ωB97M-V//r2SCAN+rVV10 run on H-covered 2×2 InP(001) surface, neutral N atom on P's site, one H on each dimer, 1.39 nm² cell (remark: r2SCAN+rVV10 missed its lab check) finished: segregation energy from the ninth atomic layer to the top atomic layer (a covered site) (negative if favourable) = -0.66 eV, segregation energy from the ninth atomic layer to the top atomic layer (a threefold site next to one anion) (negative if favourable) = -0.26 eV, segregation energy from the ninth atomic layer to the third atomic layer (negative if favourable) = -0.61 eV, segregation energy from the ninth atomic layer to the fifth atomic layer (negative if favourable) = -0.03 eV, segregation energy from the ninth atomic layer to the seventh atomic layer (negative if favourable) = -0.17 eV